Simulation summary

Compound	System	Method	Remark	Result
bare Ir(111)	band of the symmetric C-H stretch of CH3 bonded to C (2 modes per cell) at the reacting site after the step ZnEt* → Zn* + Et* (earlier: ZnEt2 dissociates at its bond to Et), 1.0 nm² cell	rev-vdW-DF2	the product may have lower forms	mean length of the stretching bonds 1.107 Å
α-cristobalite SiO<sub>2</sub>(101) surface with 4.9 single silanol groups per nm²	band of the antisymmetric C-H stretch of CH3 bonded to N (2 modes per cell) at the reacting site after the step O-HfCl3* + Me2NNH2 → O-HfCl2(NHNMe2)* + HCl (earlier: HfCl4 binds at O-H and loses Cl as HCl), A<sub>cell</sub> = 1.6 nm²	PBEsol	the product may have lower forms	mean length of the stretching bonds 1.100 Å
clean Co(0001) surface	band of the Co-O stretch of O bonded to three Co and Mo (mixed with the Mo-O stretch of O bonded to three Co and Mo; one mode per cell) at the reacting site after the step MoOCl4 → MoOCl3* + Cl*, A<sub>cell</sub> = 0.8 nm²	r2SCAN+rVV10	the product may have lower forms	mean length of the stretching bonds 1.973 Å; Cartesian force constant between the bond's two atoms (along the bond) 5.4 eV/Å²; share of the named motion in the band 61 %
amorphous InGaZnO<sub>4</sub> surface model (OH coverage = 6.9 nm⁻²)	band of the O-H stretch of hydrogen-bonded OH bonded to two Zn (one mode per cell) at the reacting site before the step O-H* + O-WF5* → (O)2WF4* + HF (earlier: WF6 binds at O-H and loses F as HF), A<sub>cell</sub> = 1.2 nm²	r2SCAN+rVV10	one small patch, and a learned potential made the glass	mean length of the stretching bonds 0.967 Å; Cartesian force constant between the bond's two atoms (along the bond) 47.2 eV/Å²; hydrogen-bond length from H to F 1.93 Å
clean Si(111)-(2×2) adatom surface	band of the Si-H stretch of SiH bonded to three Si (mixed with the antisymmetric Ge-H stretch of GeH3 bonded to Si; one mode per cell) at the reacting site after the step GeH4(g) → GeH3* + H* (at an adatom and the nearest rest atom (bare Si and bare Si)), A<sub>cell</sub> = 1.5 nm²	r2SCAN+rVV10	the product may have lower forms	mean length of the stretching bonds 1.494 Å; Cartesian force constant between the bond's two atoms (along the bond) 15.9 eV/Å²
bare Mo(110)	band of the symmetric Mo-F stretch of F bonded to three Mo (one mode per cell) at the reacting site before the step WF5* → WF4* + F* (earlier: WF6 dissociates at its bond to F), 1.1 nm² cell	r2SCAN+rVV10	-	mean length of the stretching bonds 2.182 Å; Cartesian force constant between the bond's two atoms (along the bond) 5.6 eV/Å²
β-Si<sub>3</sub>N<sub>4</sub>(0001) with surface densities of 6.0 nm⁻² for NH<sub>2</sub> and 6.0 nm⁻² for NH	band of the Si-C stretch of CH3 bonded to Si (mixed with the symmetric Si-N stretch of NH bonded to two Si; one mode per cell) at the reacting site after the step N-H* + SiMe3Cl → N-SiMe3* + HCl, A<sub>cell</sub> = 1.5 nm²	PBEsol	the product may have lower forms	mean length of the stretching bonds 1.878 Å
hydroxylated m-HfO<sub>2</sub>(001) with 7.6 bridging OH/nm²	band of the O-H stretch of hydrogen-bonded OH bonded to two Hf (the lower in wavenumber of 2 such; one mode per cell) at the reacting site after the step O-H* + O-HfCl3* → (O)2HfCl2* + HCl (earlier: HfCl4 binds at O-H and loses Cl as HCl; one surface proton had also moved), A<sub>cell</sub> = 1.1 nm²	rev-vdW-DF2	the product may have lower forms	mean length of the stretching bonds 1.015 Å